Formula, Case, Theory, Remark, Total electron-impact ionization cross section at 50 eV [Å²], Total electron-impact ionization cross section at 70 eV [Å²], Total electron-impact ionization cross section at 100 eV [Å²], Total electron-impact ionization cross section at 200 eV [Å²], Total electron-impact ionization cross section at 500 eV [Å²], Total electron-impact ionization cross section at 1000 eV [Å²]
gaseous InHEt, name: ethylhydridoindium, binary-encounter-Bethe (BEB) theory on G0W0 levels//ωB97X-D3(BJ), not checked against measurements, 11.1, 11.5, 11.1, 8.82, 5.27, 3.23
gaseous TiEt, name: ethyltitanium, binary-encounter-Bethe (BEB) theory on G0W0 levels//ωB97X-D3(BJ), not checked against measurements, 12.1, 12.3, 11.7, 9.06, 5.27, 3.19